DFT results

formula	system	theory	remark	result
rearranged form of α-cristobalite SiO2(101) with NH2	recoil ejection of NH2 from the surface, kick along the outward normal to the group NH2 as a whole, which has 1 N-Si bond to the surface and whose N lies 0.89 Å below the highest atom, 1.63 nm² cell at 0 K, one trajectory after a recoil of 6.516 eV	r2SCAN molecular dynamics	-	greatest force pulling the NH2 back 4.68 eV/Å; rise of the NH2 at the greatest force 0.520 Å; angle of its flight from the normal (as the NH2 comes clear) 32 degrees; kinetic energy of its lateral motion (as the NH2 comes clear) 0.20 eV; kinetic energy of its rotation and vibration (as the NH2 comes clear) 0.08 eV; kinetic energy of the slab (as the NH2 comes clear) 0.19 eV
β-Si3N4(0001) with 6.0 NH2 and 6.0 NH per nm²	surface Si atom (bonded to 3 N, and to N of the adsorbate; 1.4 Å below the adsorbate-free surface's top heavy atom) beside reacted NH (turned into H3N2 (with NH2 from the slab, on Si)), coverage 0.67 per nm²	r2SCAN on r2SCAN+rVV10 geometries	other products may be lower	Bader charge of Si (ground state) 3.08 e; Bader charge of Si (with the core hole, counting its charge) 3.07 e
isolated Ru adatom on Cu(111) whose top layer contains W at a fraction of 1/4	-	r2SCAN+rVV10	not checked against measurements; the adatom is metastable, as it's lower once it enters or rearranges the surface; it may sink or react before it hops; the added element's arrangement is assumed	hopping diffusion barrier in the easiest direction 0.670 eV; barrier for exchange with a surface atom 0.677 eV
amorphous InGaZnO4 (cooled at 270 K/ps)	Ga atom (bonded to 5 O; 3.43 Å from the defect) at interstitial H (charge -1; as a hydroxyl; nearest metals Zn at 2.4 Å, Ga at 2.4 Å, Ga at 2.8 Å, Ga at 3.4 Å and Ga at 3.6 Å)	r2SCAN	such values missed their lab check; a learned potential made the glass; metals trap two of the electrons, and in HSE06 such forms are almost never as stable as charge +1; includes a lasting rearrangement of the glass	quadrupole coupling C_Q of ⁷¹Ga 16.0 MHz; field-gradient asymmetry η 0.04
the reaction ScCp2Cl(g) + 4 AlH3(N(CH3)3)(g) → Al3Sc(s) + AlCl(g) + 2 CpH(g) + 4 N(CH3)3(g) + 5 H2(g)	-	ωB97M-V with measured sublimation enthalpies and rev-vdW-DF2's formation energy of the solid	this method missed its lab check	reaction enthalpy at 298 K 3.46 eV
gadolinium and fluorine co-doped monoclinic ZrO$_2$ (P21/c) with cation-site and anion-site dopant fractions of 6.25% and 3.12% respectively	stress-free, one quasi-random Zr30Gd2O62F2 cell	LDA	-	mean static permittivity (at fixed strain) 19.2; lowest principal static permittivity (at fixed strain) 15.8; middle principal static permittivity (at fixed strain) 20.2; highest principal static permittivity (at fixed strain) 21.5
B-Ta$_2$O$_5$	Si$_\text{O}$ center, on the 4e site with 2 Ta neighbours at a mean 1.91 Å, with the pure elements as reservoirs	HSE06	not checked against measurements	formation energy with Fermi level at valence band top (charge -2) 16.87 eV
antipolar orthorhombic (Pbca) Hf0.5Zr0.5O2 with Sc on 18.8% of the cation sites and compensating vacancies on 4.69% of the O sites	stress-free, one quasi-random Hf13Zr13Sc6O61 cell	LDA	not checked against measurements	shortest edge of the pseudocubic cell 5.002 Å; middle edge of the pseudocubic cell 5.033 Å; longest edge of the pseudocubic cell 5.104 Å